Computed values

r²SCAN with hybrid band edges predicts that a-Al₀.₆Si₀.₄O₁.₀₃N₀.₄₄ on a GaN substrate (remark: a learned potential made the glass; this method failed a lab check: barrier for electrons) has a conduction band offset (insulator relative to the semiconductor) of 2.52 eV.

r²SCAN+rVV10 with HSE06 band edges gives the cubic ZrIr₃ (100)/B1 MgO (100) interface (remark: this method failed a lab check: a barrier's change between two metals on one substrate) an n-SBH of 3.56 eV and a p-SBH of 3.13 eV.

r²SCAN+rVV10 gives face-centered cubic Pt (111) deposited on rhombohedral NdAlO₃ (0001) (remark: this method failed a lab check: work of separation) a W_sep of 1.21 J m⁻².

r²SCAN+rVV10 with HSE06 band edges gives the fcc Cu (100)/cubic BaS (100) interface (remark: this method failed a lab check: a barrier's change between two metals on one substrate) an n-SBH of 0.469 eV and a p-SBH of 2.60 eV.